First-principles data

Crystal & Space group & Case & Method & Remark & Result \\
\hline
epsilon-FeSi-type NiSi & - & Cd on the Si site (Cd_{Si}), 1 in 16 & HSE & - & density of states within about 0.4 eV of the Fermi level 0.223 states/eV per atom \\
K3NaP2O6F2 & P-3m1 & neutral F interstitial, 42-atom cell & BEEF-vdW & - & computed widest gap near the Fermi level 5.233 eV; computed gap between filled and empty levels 0.000 eV \\
Fe3PtNi4 & No. 65 & - & GGA-PBEsol & - & bulk modulus 224 GPa \\
ZrCo4Ge6 & I-42m & - & SevenNet-l3i5 (machine-learned potential) & - & energy of formation -0.33 eV/atom \\
PdCuTe4 & No. 10 & neutral H in an interstitial position (H_{i}), 24-atom cell & r²SCAN & - & largest shift of a host atom 0.241 Å \\
BaCuSe2 & - & (001) surface slab, about 9 Å thick (on the ordered crystal's own axes), with Te for the outermost Se & DFT-LDA & - & density of states within about 0.2 eV of the Fermi level 0.437 states/eV per atom \\
(100) Nb2PdSi2 surface & No. 127 & 12.8 Å film & rev-vdW-DF2 & - & density of states within about 0.2 eV of the Fermi level 0.724 states/eV per atom \\
SrNiGe3 & I4mm & neutral Ge vacancy (6-fold site), 25-atom cell & SG4 & - & density of states within about 0.4 eV of the Fermi level 0.396 states/eV per atom \\
(0001) TaCo2Ni surface & No. 166 & 12.3 Å film & GGA-PBEsol & - & surface energy 3.17 J/m2 \\
Y3Zn2Ga & No. 123 & - & HSE & - & density of states within about 0.2 eV of the Fermi level 0.612 states/eV per atom \\
CdZn7Se2Te6 & Pmm2 & neutral Te vacancy (site 3 of 4), 32-atom cell, from the pure elements & HSE & doubtful: it includes the strain energy of another functional's geometry & defect formation energy 2.98 eV \\
(001) pyrite PdN2 surface & - & 12.1 Å film & MACE-MPA-0 (machine-learned potential) & doubtful: the cells may differ in a second way, such as a distortion that only some of them made, so their differences needn't come from the stated change & surface energy -0.86 J/m2 \\
Ca2Au2Mg3ZnGa2 & No. 5 & - & PET-MAD-S 1.6 (machine-learned potential) & doubtful: the cell and its end members may not have kept one structure & energy of mixing from CaAuZn2Ga and CaAuMg2Ga in the I4mm structure 0.363 meV/atom \\
Hf2Ni2Au & No. 127 & - & PET-OMat-S (machine-learned potential) & - & bulk modulus 162 GPa \\
SrMgAg5 & I-4m2 & (100) surface, 3.6 Å film & HSE & - & density of states within about 0.2 eV of the Fermi level 0.317 states/eV per atom \\
Zn4S2SeTe & No. 6 & under -2.4% of biaxial strain in the (001) plane ({10-10} on the underlying hexagonal axes) & M11-L & - & computed widest gap near the Fermi level 0.963 eV; computed gap between filled and empty levels 0.963 eV \\
Ti8CN3 & No. 115 & S on the N site (S_{N}) (site 1 of 2), 1 in 6 & r²SCAN & - & substitution energy 2.43 eV \\
Ag4Ga4Se3S5 & No. 1 & - & GGA-PBEsol & - & mean electron mass 0.11 m_e \\
ScHfZn2 & No. 123 & - & optB88-vdW & - & density of states within about 0.2 eV of the Fermi level 0.839 states/eV per atom; mean Fermi velocity 2.595 10⁵ m/s \\
CsTlCl2 & No. 160 & Cd on the Tl site (Cd_{Tl}), 14.3% Cd & GGA-PBEsol & - & net spin moment of the cell 1 μB; largest spin moment on one atom 0.386 μB \\
Mg2PdSn2 & No. 141 & - & DFT-LDA & doubtful: it includes the strain energy of another functional's geometry & energy of formation -0.43 eV/atom \\
Sr2TlSbO6 & No. 148 & neutral Sr vacancy (V_{Sr}), 30-atom cell & PBEsol+SOC & doubtful: the moment doesn't fit the electron count, so bands are partly filled on this k-mesh & net spin moment of the cell 1.891 μB; largest spin moment on one atom 0.266 μB; largest orbital moment on one atom, in size 0.005 μB \\
(11-20) Ta3NbC2N2 surface & No. 187 & 6.0 Å film & HSE03 & doubtful: it includes the strain energy of another functional's geometry & surface energy 2.94 J/m2 \\
(110) CoPdNi2 surface & No. 123 & 9.1 Å film & r²SCAN & - & net moment 0.97 μB/atom \\